Relaxed structures from a DFT study of the etch step (*Si)(*SiH)2Si(CH3) + H2O(g) → (*Si)(*SiH)Si(CH3)(OH) + *SiH2 (H2O breaking the Si-Si chain bond) on Si(110), with one H on each top Si atom

They can include metastable forms, forms that only their symmetry keeps from distorting, and reference structures, such as a clean host or a free molecule. Many lattices were held, and may come from another functional. Learned potentials proposed many of the starting structures, and made any amorphous part.

A slab (1 C, 26 H and 60 Si atoms), relaxed in r2SCAN+rVV10 with the first 24 atoms held:
87
Lattice="11.531 0 0 0 10.8715 0 0 0 25" pbc="T T F"
H 0 0.874 6
H 3.844 0.874 6
H 7.687 0.874 6
H 1.922 3.203 6
H 5.766 3.203 6
H 9.609 3.203 6
H 0 6.309 6
H 3.844 6.309 6
H 7.687 6.309 6
H 1.922 8.639 6
H 5.766 8.639 6
H 9.609 8.639 6
Si 0 0 7.214
Si 3.844 0 7.214
Si 7.687 0 7.214
Si 1.922 4.077 7.214
Si 5.766 4.077 7.214
Si 9.609 4.077 7.214
Si 0 5.436 7.214
Si 3.844 5.436 7.214
Si 7.687 5.436 7.214
Si 1.922 9.513 7.214
Si 5.766 9.513 7.214
Si 9.609 9.513 7.214
Si -0.001 1.362 9.123
Si 3.845 1.36 9.126
Si 7.686 1.36 9.126
Si 1.923 2.717 9.125
Si 5.765 2.719 9.133
Si 9.608 2.716 9.125
Si 0 6.795 9.126
Si 3.845 6.794 9.125
Si 7.685 6.794 9.125
Si 1.922 8.153 9.126
Si 5.765 8.154 9.125
Si 9.608 8.152 9.125
Si -0.001 0.005 11.039
Si 3.844 0.005 11.046
Si 7.686 0.005 11.046
Si 1.923 4.072 11.043
Si 9.605 4.072 11.042
Si 3.844 5.431 11.04
Si 7.683 5.43 11.039
Si 11.53 5.425 11.036
Si 1.92 9.519 11.038
Si 5.765 9.519 11.039
Si 9.61 9.518 11.037
Si 5.764 4.069 11.064
Si 3.839 6.805 12.942
Si 7.688 6.804 12.942
Si 11.529 6.783 12.949
Si 1.912 8.148 12.943
Si 9.615 8.147 12.943
Si 5.764 8.156 12.949
Si 3.847 1.36 12.972
Si 7.683 1.36 12.972
Si 11.53 1.36 12.961
Si 1.922 2.716 12.965
Si 5.765 2.727 13.008
Si 9.607 2.717 12.965
Si 3.845 5.45 14.849
Si 1.928 4.097 14.864
Si 5.763 4.108 14.924
Si 9.599 4.097 14.864
Si 7.682 5.45 14.85
Si 11.529 5.427 14.866
Si 1.91 9.498 14.856
Si 5.764 9.509 14.868
Si 9.617 9.499 14.856
Si 3.83 10.833 14.861
Si 7.697 10.834 14.862
Si 11.529 10.853 14.862
H 3.794 0.803 16.094
H 7.731 0.804 16.095
H 11.529 0.844 16.082
H 1.938 3.229 16.082
H 9.589 3.227 16.081
H 3.825 6.324 16.064
H 7.704 6.325 16.064
H 11.529 6.307 16.074
H 1.907 8.626 16.069
H 5.765 8.63 16.077
H 9.622 8.627 16.07
C 5.76 3.193 16.574
H 4.88 2.556 16.68
H 6.652 2.574 16.69
H 5.748 3.933 17.381

A slab (1 C, 28 H, 1 O and 60 Si atoms), relaxed in r2SCAN+rVV10 with the first 24 atoms held:
90
Lattice="11.531 0 0 0 10.8715 0 0 0 25" pbc="T T F"
H 0 0.874 6
H 3.844 0.874 6
H 7.687 0.874 6
H 1.922 3.203 6
H 5.766 3.203 6
H 9.609 3.203 6
H 0 6.309 6
H 3.844 6.309 6
H 7.687 6.309 6
H 1.922 8.639 6
H 5.766 8.639 6
H 9.609 8.639 6
Si 0 0 7.214
Si 3.844 0 7.214
Si 7.687 0 7.214
Si 1.922 4.077 7.214
Si 5.766 4.077 7.214
Si 9.609 4.077 7.214
Si 0 5.436 7.214
Si 3.844 5.436 7.214
Si 7.687 5.436 7.214
Si 1.922 9.513 7.214
Si 5.766 9.513 7.214
Si 9.609 9.513 7.214
Si 0 1.362 9.124
Si 3.846 1.36 9.126
Si 7.686 1.359 9.127
Si 1.924 2.716 9.126
Si 5.766 2.719 9.132
Si 9.607 2.716 9.126
Si 0.001 6.796 9.126
Si 3.845 6.795 9.124
Si 7.687 6.795 9.124
Si 1.924 8.154 9.127
Si 5.766 8.154 9.126
Si 9.608 8.154 9.126
Si 0.001 0.001 11.039
Si 3.847 0.007 11.048
Si 7.686 0.007 11.049
Si 1.925 4.074 11.043
Si 9.607 4.073 11.044
Si 0.001 5.425 11.036
Si 3.848 5.432 11.037
Si 7.684 5.432 11.037
Si 1.924 9.518 11.041
Si 5.766 9.52 11.04
Si 9.609 9.518 11.04
Si 5.766 4.071 11.06
Si 0.001 6.782 12.95
Si 3.845 6.797 12.945
Si 7.686 6.803 12.942
Si 1.918 8.143 12.946
Si 9.616 8.144 12.945
Si 0.001 1.357 12.958
Si 3.854 1.368 12.971
Si 7.679 1.367 12.973
Si 1.923 2.715 12.963
Si 5.766 2.749 13.015
Si 9.61 2.714 12.964
Si 5.764 8.16 12.956
Si 7.688 5.436 14.842
Si 1.928 4.091 14.864
Si 9.609 4.09 14.865
Si 0.003 5.427 14.866
Si 3.844 5.444 14.855
Si 1.913 9.5 14.855
Si 5.765 9.523 14.871
Si 9.619 9.499 14.854
Si 3.826 10.845 14.863
Si 7.705 10.844 14.865
Si 0 10.852 14.86
Si 5.763 4.098 14.965
H 3.766 6.349 16.043
H 7.773 6.347 16.032
H 3.782 0.82 16.093
H 7.749 0.817 16.095
H 11.53 0.843 16.081
H 1.937 3.224 16.083
H 9.596 3.227 16.086
H 0.003 6.304 16.076
H 1.915 8.637 16.076
H 5.766 8.644 16.084
H 9.62 8.631 16.071
H 5.759 1.997 16.334
C 5.773 3.065 16.552
H 6.662 3.288 17.146
H 4.901 3.311 17.162
H 6.524 6.326 17.481
O 5.817 5.975 18.036
H 5.111 6.623 17.953

A slab (1 C, 28 H, 1 O and 60 Si atoms), relaxed in r2SCAN+rVV10 with the first 24 atoms held:
90
Lattice="11.531 0 0 0 10.8715 0 0 0 25" pbc="T T F"
H 0 0.874 6
H 3.844 0.874 6
H 7.687 0.874 6
H 1.922 3.203 6
H 5.766 3.203 6
H 9.609 3.203 6
H 0 6.309 6
H 3.844 6.309 6
H 7.687 6.309 6
H 1.922 8.639 6
H 5.766 8.639 6
H 9.609 8.639 6
Si 0 0 7.214
Si 3.844 0 7.214
Si 7.687 0 7.214
Si 1.922 4.077 7.214
Si 5.766 4.077 7.214
Si 9.609 4.077 7.214
Si 0 5.436 7.214
Si 3.844 5.436 7.214
Si 7.687 5.436 7.214
Si 1.922 9.513 7.214
Si 5.766 9.513 7.214
Si 9.609 9.513 7.214
Si 0 1.362 9.123
Si 3.845 1.36 9.127
Si 7.685 1.36 9.127
Si 1.923 2.716 9.125
Si 5.766 2.72 9.136
Si 9.608 2.715 9.125
Si 0.001 6.795 9.127
Si 3.845 6.794 9.124
Si 7.686 6.794 9.124
Si 1.924 8.154 9.126
Si 5.766 8.154 9.126
Si 9.608 8.153 9.126
Si 0 0.004 11.04
Si 3.847 0.008 11.05
Si 7.686 0.009 11.05
Si 1.924 4.07 11.044
Si 9.607 4.071 11.043
Si 0 5.424 11.037
Si 3.845 5.429 11.036
Si 7.685 5.429 11.036
Si 1.922 9.52 11.039
Si 5.766 9.52 11.04
Si 9.61 9.52 11.038
Si 5.765 4.069 11.069
Si 0 6.783 12.949
Si 3.84 6.803 12.937
Si 7.691 6.803 12.936
Si 1.914 8.147 12.943
Si 9.617 8.147 12.942
Si 5.765 8.153 12.948
Si 0 1.355 12.963
Si 3.852 1.363 12.978
Si 7.68 1.364 12.978
Si 1.923 2.713 12.967
Si 5.766 2.741 13.024
Si 9.609 2.713 12.965
Si 3.838 5.449 14.844
Si 7.692 5.447 14.841
Si 1.925 4.093 14.865
Si 9.606 4.092 14.864
Si 0 5.428 14.867
Si 1.912 9.496 14.858
Si 5.766 9.508 14.865
Si 9.619 9.496 14.857
Si 0 10.85 14.866
Si 3.831 10.832 14.865
Si 7.7 10.834 14.866
Si 5.765 4.116 14.958
H 3.765 6.354 16.036
H 7.771 6.354 16.032
H -0.001 0.842 16.086
H 3.798 0.798 16.101
H 7.731 0.799 16.101
H 1.938 3.228 16.084
H 9.591 3.226 16.082
H 11.529 6.307 16.075
H 1.912 8.622 16.07
H 5.767 8.627 16.076
H 9.62 8.622 16.07
C 5.766 3.192 16.597
H 4.885 2.555 16.699
H 6.657 2.571 16.705
H 5.757 3.939 17.398
H 6.51 6.633 17.568
H 5 6.683 17.7
O 5.786 6.323 18.123

A slab (1 C, 28 H, 1 O and 60 Si atoms), relaxed in r2SCAN+rVV10 with the first 24 atoms held:
90
Lattice="11.531 0 0 0 10.8715 0 0 0 25" pbc="T T F"
H 0 0.874 6
H 3.844 0.874 6
H 7.687 0.874 6
H 1.922 3.203 6
H 5.766 3.203 6
H 9.609 3.203 6
H 0 6.309 6
H 3.844 6.309 6
H 7.687 6.309 6
H 1.922 8.639 6
H 5.766 8.639 6
H 9.609 8.639 6
Si 0 0 7.214
Si 3.844 0 7.214
Si 7.687 0 7.214
Si 1.922 4.077 7.214
Si 5.766 4.077 7.214
Si 9.609 4.077 7.214
Si 0 5.436 7.214
Si 3.844 5.436 7.214
Si 7.687 5.436 7.214
Si 1.922 9.513 7.214
Si 5.766 9.513 7.214
Si 9.609 9.513 7.214
Si 0 1.362 9.123
Si 3.845 1.361 9.127
Si 7.685 1.361 9.127
Si 1.923 2.716 9.125
Si 5.765 2.721 9.136
Si 9.607 2.716 9.125
Si 0 6.795 9.126
Si 3.846 6.795 9.124
Si 7.686 6.794 9.124
Si 1.923 8.154 9.126
Si 5.765 8.154 9.126
Si 9.608 8.153 9.126
Si 0 0.005 11.04
Si 3.846 0.008 11.049
Si 7.685 0.009 11.05
Si 1.924 4.071 11.044
Si 9.607 4.07 11.044
Si 0 5.425 11.037
Si 3.845 5.43 11.037
Si 7.685 5.429 11.037
Si 1.922 9.521 11.038
Si 5.766 9.521 11.04
Si 9.609 9.521 11.038
Si 5.765 4.069 11.068
Si 0 6.784 12.948
Si 3.84 6.804 12.937
Si 7.69 6.803 12.938
Si 1.913 8.148 12.942
Si 9.616 8.147 12.941
Si 5.765 8.154 12.948
Si 0 1.357 12.963
Si 3.85 1.363 12.977
Si 7.681 1.364 12.978
Si 1.923 2.714 12.966
Si 5.766 2.74 13.023
Si 9.609 2.715 12.967
Si 3.84 5.448 14.842
Si 7.689 5.448 14.844
Si 1.925 4.095 14.865
Si 9.605 4.095 14.865
Si 0 5.429 14.866
Si 1.911 9.497 14.857
Si 5.766 9.509 14.864
Si 9.619 9.497 14.856
Si 3.83 10.833 14.865
Si 7.7 10.834 14.865
Si 0 10.851 14.866
Si 5.765 4.113 14.955
H 3.772 6.352 16.036
H 7.756 6.351 16.038
H 3.797 0.799 16.1
H 7.733 0.798 16.101
H 11.529 0.843 16.086
H 1.939 3.23 16.085
H 9.592 3.23 16.085
H 0.001 6.309 16.074
H 1.909 8.622 16.069
H 5.766 8.627 16.074
H 9.622 8.623 16.068
C 5.763 3.19 16.596
H 4.877 2.561 16.701
H 6.65 2.563 16.704
H 5.76 3.938 17.396
H 5.027 6.651 17.679
H 6.54 6.648 17.77
O 5.755 6.294 18.199

A slab (1 C, 28 H, 1 O and 60 Si atoms), relaxed in r2SCAN+rVV10 with the first 24 atoms held:
90
Lattice="11.531 0 0 0 10.8715 0 0 0 25" pbc="T T F"
H 0 0.874 6
H 3.844 0.874 6
H 7.687 0.874 6
H 1.922 3.203 6
H 5.766 3.203 6
H 9.609 3.203 6
H 0 6.309 6
H 3.844 6.309 6
H 7.687 6.309 6
H 1.922 8.639 6
H 5.766 8.639 6
H 9.609 8.639 6
Si 0 0 7.214
Si 3.844 0 7.214
Si 7.687 0 7.214
Si 1.922 4.077 7.214
Si 5.766 4.077 7.214
Si 9.609 4.077 7.214
Si 0 5.436 7.214
Si 3.844 5.436 7.214
Si 7.687 5.436 7.214
Si 1.922 9.513 7.214
Si 5.766 9.513 7.214
Si 9.609 9.513 7.214
Si 0.02 1.377 9.11
Si 3.853 1.368 9.126
Si 7.675 1.368 9.125
Si 1.935 2.725 9.12
Si 9.609 2.705 9.117
Si 3.848 6.782 9.139
Si 7.675 6.786 9.121
Si 11.524 6.793 9.118
Si 1.922 8.139 9.117
Si 5.761 8.153 9.124
Si 9.6 8.153 9.123
Si 5.769 2.74 9.176
Si 0.028 0.029 11.02
Si 1.924 4.062 11.05
Si 9.599 4.057 11.03
Si 7.69 5.426 11.037
Si 11.521 5.407 11.012
Si 1.927 9.499 11.026
Si 5.754 9.524 11.033
Si 9.626 9.595 10.98
Si 3.829 10.868 11.03
Si 7.667 0.028 11.052
Si 3.851 5.412 11.063
Si 5.761 4.051 11.173
Si 7.809 6.932 12.819
Si 11.529 6.812 12.876
Si 1.949 8.086 12.905
Si 5.802 8.134 12.918
Si 9.691 8.267 12.871
Si 3.79 1.292 12.988
Si 7.648 1.359 13.006
Si 11.507 1.359 12.96
Si 1.898 2.708 12.977
Si 9.578 2.716 12.964
Si 3.895 6.743 12.99
Si 5.685 2.664 13.15
H 6.517 5.007 14.265
Si 7.807 5.625 14.708
Si 1.846 4.141 14.84
Si 9.6 4.15 14.821
Si 11.495 5.498 14.794
Si 1.863 9.398 14.816
Si 5.776 9.449 14.845
Si 3.792 10.683 14.822
Si 3.823 5.406 14.943
Si 9.622 9.518 14.854
Si 0.015 10.842 14.855
Si 7.678 10.822 14.882
Si 5.363 3.651 15.341
H 7.6 6.444 15.929
H 11.502 6.367 16.01
H 1.83 8.534 16.034
H 9.638 8.58 16.018
H 3.71 0.518 16.117
H 0.081 0.825 16.08
H 7.662 0.806 16.112
H 1.685 3.3 16.064
H 9.59 3.348 16.08
H 3.731 6.313 16.132
H 5.779 8.566 16.051
O 6.811 3.871 16.174
H 3.471 2.416 16.563
C 4.492 2.734 16.746
H 6.874 3.37 16.993
H 5.068 1.871 17.093
H 4.465 3.477 17.556

A slab (1 C, 28 H, 1 O and 60 Si atoms), relaxed in r2SCAN+rVV10 with the first 24 atoms held:
90
Lattice="11.531 0 0 0 10.8715 0 0 0 25" pbc="T T F"
H 0 0.874 6
H 3.844 0.874 6
H 7.687 0.874 6
H 1.922 3.203 6
H 5.766 3.203 6
H 9.609 3.203 6
H 0 6.309 6
H 3.844 6.309 6
H 7.687 6.309 6
H 1.922 8.639 6
H 5.766 8.639 6
H 9.609 8.639 6
Si 0 0 7.214
Si 3.844 0 7.214
Si 7.687 0 7.214
Si 1.922 4.077 7.214
Si 5.766 4.077 7.214
Si 9.609 4.077 7.214
Si 0 5.436 7.214
Si 3.844 5.436 7.214
Si 7.687 5.436 7.214
Si 1.922 9.513 7.214
Si 5.766 9.513 7.214
Si 9.609 9.513 7.214
Si 3.856 1.368 9.125
Si 7.678 1.368 9.126
Si 11.512 1.377 9.11
Si 1.923 2.705 9.117
Si 9.595 2.725 9.12
Si 0.007 6.793 9.118
Si 3.857 6.785 9.122
Si 7.683 6.782 9.14
Si 9.61 8.139 9.117
Si 1.932 8.153 9.123
Si 5.77 8.153 9.124
Si 5.763 2.74 9.177
Si 11.504 0.028 11.02
Si 1.933 4.056 11.031
Si 9.608 4.062 11.049
Si 0.011 5.406 11.011
Si 3.842 5.425 11.038
Si 5.778 9.523 11.033
Si 9.605 9.499 11.026
Si 1.907 9.595 10.981
Si 7.703 10.868 11.031
Si 3.865 0.028 11.051
Si 7.68 5.411 11.063
Si 5.771 4.05 11.175
Si 3.723 6.93 12.822
Si 0.003 6.811 12.875
Si 5.73 8.132 12.917
Si 9.583 8.084 12.905
Si 1.841 8.266 12.871
Si 7.741 1.293 12.988
Si 0.025 1.358 12.96
Si 3.885 1.358 13.005
Si 1.954 2.715 12.965
Si 9.634 2.708 12.976
Si 7.637 6.742 12.99
Si 5.846 2.664 13.154
H 5.017 5.008 14.283
Si 3.724 5.625 14.714
Si 1.933 4.147 14.823
Si 9.688 4.141 14.839
Si 0.039 5.497 14.792
Si 5.756 9.447 14.844
Si 9.669 9.397 14.816
Si 7.739 10.682 14.821
Si 7.71 5.406 14.945
Si 1.909 9.517 14.854
Si 3.854 10.82 14.88
Si 11.516 10.841 14.854
Si 6.174 3.648 15.348
H 3.922 6.444 15.937
H 0.031 6.367 16.008
H 9.7 8.534 16.035
H 1.894 8.579 16.017
H 5.754 8.564 16.05
H 7.819 0.514 16.118
H 3.87 0.805 16.109
H 11.449 0.824 16.08
H 1.942 3.347 16.082
H 9.851 3.301 16.062
H 7.804 6.314 16.131
O 4.732 3.863 16.192
H 8.074 2.412 16.561
C 7.055 2.731 16.748
H 4.675 3.353 17.006
H 6.48 1.87 17.099
H 7.088 3.476 17.556

A slab (1 C, 28 H, 1 O and 60 Si atoms), relaxed in r2SCAN+rVV10 with the first 24 atoms held:
90
Lattice="11.531 0 0 0 10.8715 0 0 0 25" pbc="T T F"
H 0 0.874 6
H 3.844 0.874 6
H 7.687 0.874 6
H 1.922 3.203 6
H 5.766 3.203 6
H 9.609 3.203 6
H 0 6.309 6
H 3.844 6.309 6
H 7.687 6.309 6
H 1.922 8.639 6
H 5.766 8.639 6
H 9.609 8.639 6
Si 0 0 7.214
Si 3.844 0 7.214
Si 7.687 0 7.214
Si 1.922 4.077 7.214
Si 5.766 4.077 7.214
Si 9.609 4.077 7.214
Si 0 5.436 7.214
Si 3.844 5.436 7.214
Si 7.687 5.436 7.214
Si 1.922 9.513 7.214
Si 5.766 9.513 7.214
Si 9.609 9.513 7.214
Si 0.022 1.377 9.109
Si 3.853 1.37 9.124
Si 7.673 1.37 9.124
Si 1.936 2.727 9.12
Si 9.609 2.703 9.113
Si 3.849 6.778 9.143
Si 7.673 6.785 9.121
Si 11.525 6.794 9.117
Si 1.923 8.139 9.118
Si 5.759 8.153 9.124
Si 9.599 8.153 9.123
Si 5.767 2.743 9.185
Si 0.031 0.029 11.019
Si 3.826 0.002 11.03
Si 7.664 0.031 11.049
Si 9.599 4.058 11.021
Si 7.685 5.419 11.033
Si 11.523 5.406 11.01
Si 1.93 9.496 11.028
Si 5.749 9.528 11.028
Si 9.626 9.602 10.974
Si 1.927 4.061 11.051
Si 3.853 5.411 11.07
Si 5.757 4.042 11.197
Si 7.802 6.954 12.791
Si 9.576 2.709 12.946
Si 11.527 6.821 12.865
Si 1.955 8.085 12.911
Si 5.791 8.14 12.913
Si 9.692 8.277 12.864
Si 3.789 1.289 12.994
Si 7.643 1.353 13.008
Si 11.51 1.358 12.96
Si 1.898 2.711 12.981
Si 3.898 6.731 13.005
Si 5.681 2.658 13.194
H 6.548 4.967 14.312
Si 7.811 5.664 14.676
Si 1.851 4.153 14.839
Si 9.611 4.177 14.772
Si 11.509 5.521 14.789
Si 1.865 9.397 14.822
Si 5.781 9.447 14.844
Si 3.797 10.678 14.826
Si 9.626 9.516 14.853
Si 0.017 10.842 14.856
Si 7.683 10.818 14.885
Si 3.855 5.388 14.964
Si 5.321 3.564 15.442
H 7.618 6.415 15.943
H 9.532 3.374 16.039
H 7.557 3.503 16.036
H 11.488 6.381 16.01
H 1.824 8.53 16.038
H 5.786 8.556 16.043
H 9.646 8.57 16.009
H 3.731 0.515 16.119
H 0.079 0.827 16.079
H 7.667 0.806 16.11
H 1.628 3.323 16.056
H 3.734 6.311 16.136
O 6.68 3.679 16.392
H 3.313 2.41 16.587
C 4.328 2.722 16.801
H 4.901 1.887 17.206
H 4.292 3.5 17.577

A slab (1 C, 28 H, 1 O and 60 Si atoms), relaxed in r2SCAN+rVV10 with the first 24 atoms held:
90
Lattice="11.531 0 0 0 10.8715 0 0 0 25" pbc="T T F"
H 0 0.874 6
H 3.844 0.874 6
H 7.687 0.874 6
H 1.922 3.203 6
H 5.766 3.203 6
H 9.609 3.203 6
H 0 6.31 6
H 3.844 6.31 6
H 7.687 6.31 6
H 1.922 8.639 6
H 5.766 8.639 6
H 9.609 8.639 6
Si 0 0 7.214
Si 3.844 0 7.214
Si 7.687 0 7.214
Si 1.922 4.077 7.214
Si 5.766 4.077 7.214
Si 9.609 4.077 7.214
Si 0 5.436 7.214
Si 3.844 5.436 7.214
Si 7.687 5.436 7.214
Si 1.922 9.513 7.214
Si 5.766 9.513 7.214
Si 9.609 9.513 7.214
Si 0.008 1.37 9.118
Si 3.851 1.365 9.117
Si 7.687 1.363 9.127
Si 1.929 2.722 9.118
Si 5.772 2.728 9.148
Si 9.608 2.718 9.13
Si 3.848 6.8 9.127
Si 7.681 6.78 9.148
Si 11.518 6.791 9.118
Si 1.909 8.138 9.112
Si 5.773 8.152 9.123
Si 9.601 8.154 9.13
Si 0.013 0.028 11.039
Si 1.929 4.089 11.024
Si 3.851 5.439 11.043
Si 11.521 5.426 11.027
Si 1.913 9.493 11.02
Si 5.784 9.519 11.032
Si 9.628 9.55 11.024
Si 3.831 10.824 10.987
Si 7.697 0.023 11.055
Si 5.748 4.062 11.105
Si 9.601 4.072 11.052
Si 7.682 5.424 11.088
Si 3.769 1.258 12.908
Si 11.513 1.423 12.941
Si 1.931 2.723 12.926
Si 0.007 6.805 12.918
Si 1.94 8.11 12.92
Si 5.794 8.164 12.946
Si 9.647 8.213 12.941
Si 7.659 1.375 12.989
Si 5.657 2.611 12.985
Si 9.569 2.769 13.007
Si 3.896 6.78 12.97
Si 7.731 6.845 12.967
Si 0.041 0.05 14.822
Si 2.014 4.119 14.805
Si 0.118 5.454 14.816
Si 1.87 9.454 14.816
Si 3.794 10.75 14.813
Si 9.7 4.18 14.898
Si 3.986 5.415 14.888
Si 5.776 9.502 14.865
Si 9.656 9.604 14.851
Si 7.686 10.864 14.881
Si 5.441 3.567 15.131
Si 8.209 5.976 15.092
O 7.067 3.529 15.509
H 9.056 7.046 15.679
H 3.687 0.697 16.044
H 1.886 3.257 16.019
H 7.033 5.945 16.004
H 0.156 6.329 16.028
H 1.823 8.604 16.044
H 7.68 0.834 16.116
H 0.097 0.887 16.06
H 9.731 3.339 16.135
H 3.893 6.268 16.115
H 5.773 8.616 16.069
H 9.754 8.84 16.125
H 7.275 3.605 16.447
C 4.781 2.817 16.727
H 3.711 2.64 16.792
H 5.316 1.897 16.973
H 5.035 3.574 17.485
